DFT results

Formula; Symmetry; Case; Method; Calculated band gap [eV]
hexagonal Sb₂Te; P3̄m1, no. 164; biaxially strained by +0.75% in the (101̄0) plane; HSE06+D3(BJ); 0.00
BaMg₂As₂; P3̄m1, no. 164; lattice fixed to that of BaMg₂P₂; GLLB-SC; 2.11